Calculated properties

2-atom Cu cluster on Cl-covered Si(100)-(2×1), each dimer atom bearing one Cl, lowest flat-lying form | r²SCAN+rVV10 (remark: an atom lies within the surface) | smallest Cu-Cu separation within the cluster 2.28 Å | d<sub>min</sub> to surface Cl 2.29 Å | Σq_Bader over the cluster atoms 0.14 e | net spin magnetization of the cluster by Hirshfeld partitioning 0.0 μB | E<sub>adh</sub> (vs. isolated cluster at its as-adsorbed geometry, positive if bound) 2.89 eV
Cu_2 cluster adsorbed on Cu(100), lowest flat-lying form | r²SCAN+rVV10 | smallest Cu-Cu separation within the cluster 2.44 Å | d<sub>min</sub> to surface Cu 2.39 Å | Σq_Bader over the cluster atoms -0.06 e | net spin magnetization of the cluster by Hirshfeld partitioning 0.0 μB | E<sub>adh</sub> (vs. isolated cluster at its as-adsorbed geometry, positive if bound) 5.16 eV
a 3-atom Cu cluster on TiN(111), with a full layer of F in the places of the next N, lowest flat-lying form | r²SCAN+rVV10 (remark: an idealized termination) | smallest Cu-Cu separation within the cluster 2.28 Å | d<sub>min</sub> to surface F 2.11 Å | Σq_Bader over the cluster atoms 0.72 e | net spin magnetization of the cluster by Hirshfeld partitioning 0.0 μB | E<sub>adh</sub> (vs. isolated cluster at its as-adsorbed geometry, positive if bound) 0.69 eV
a 5-atom Cu cluster on θ-TaN(0001), with a full layer of NH in the places of the next N, lowest heaped or upright form | DFT (PBEsol) (remark: an idealized termination) | smallest Cu-Cu separation within the cluster 2.29 Å | d<sub>min</sub> to surface N 2.02 Å | Σq_Bader over the cluster atoms 0.44 e | net spin magnetization of the cluster by Hirshfeld partitioning 0.0 μB | E<sub>adh</sub> (vs. isolated cluster at its as-adsorbed geometry, positive if bound) 2.75 eV
Cu_4 cluster on a 1T-SnS<sub>2</sub> monolayer, lowest flat-lying form | r²SCAN+rVV10 (remark: the flat form isn't level) | smallest Cu-Cu separation within the cluster 2.30 Å | d<sub>min</sub> to surface S 2.16 Å | Σq_Bader over the cluster atoms 1.04 e | net spin magnetization of the cluster by Hirshfeld partitioning 0.0 μB | E<sub>adh</sub> (vs. isolated cluster at its as-adsorbed geometry, positive if bound) 5.20 eV
a 2-atom Cu cluster on α-cristobalite SiO2(101) with 4.9 NH2 per nm², lowest flat-lying form | r²SCAN+rVV10 (remark: may include a change of the surface itself; the surface is metastable, as it has a lower form) | smallest Cu-Cu separation within the cluster 2.23 Å | d<sub>min</sub> to surface N 2.04 Å | Σq_Bader over the cluster atoms -0.07 e | net spin magnetization of the cluster by Hirshfeld partitioning 0.0 μB | E<sub>adh</sub> (vs. isolated cluster at its as-adsorbed geometry, positive if bound) 1.88 eV